Simulation summary

formula, case, theory, remark, initial-state O 1s core-level shift (CLS) from the mean O binding energy in the defect-free film [eV], initial-state oxygen 1s core-electron binding energy minus that of the same atom without the defect [eV]
amorphous InGaZnO4 (cooled at 3 K/ps), "O atom (bonded to 3 In and 1 Ga; 3.02 Å from the defect) at an O vacancy (charge 0; the missing O was bonded to 2 In and 1 Zn; nearest metals In at 1.8 Å, In at 1.9 Å, Zn at 2.0 Å, Ga at 3.0 Å and Zn at 3.4 Å)", DFT (r2SCAN), not checked against measurements; a learned potential made the glass; with the core hole its sign may differ, 0.15, -0.09